Simulation summary

- tetragonal Al₄Pt (space group I4/mmm, #139): DFT (r2SCAN) formation energy -0.40 eV/atom
- Mg5S3Se2 (space group I-4m2): DFT (PBEsol) formation energy -1.33 eV/atom
- rhombohedral YSc₃O₆ (space group R3̄, #148): DFT (LDA) (remark: doubtful: it includes the strain energy of another functional's geometry) formation energy -3.84 eV/atom
- Heusler GaRu₂Nb (space group Fm3̄m, #225): AM05+SOC formation energy -0.51 eV/atom
- HfVF6 (space group Fm-3m): DFT (LDA) formation energy -3.54 eV/atom
- tetragonal NiCs₂F₅ (space group P4/mmm, #123): DFT (r2SCAN) formation energy -2.61 eV/atom
- rhombohedral HgCd₃Sb₄As₄ (space group R3m, #160): AM05 formation energy 0.10 eV/atom
- rhombohedral Pb₇S₅Se₂ (space group R3m, #160): DFT (PBEsol) formation energy -0.42 eV/atom
- trigonal MoTa₄VC₆ (space group P3̄m1, #164): hybrid DFT (HSE06) formation energy -0.54 eV/atom
- monoclinic Zn₂Sr₃P₄ (space group C2/m, #12): MACE-MPA-0 (machine-learned potential) formation energy -0.86 eV/atom
- Sc2TiRu3Si3 (space group Amm2): mBEEF formation energy -0.90 eV/atom
- triclinic SnC₇Si₄ (space group P1, #1): DFT (PBEsol) formation energy 0.56 eV/atom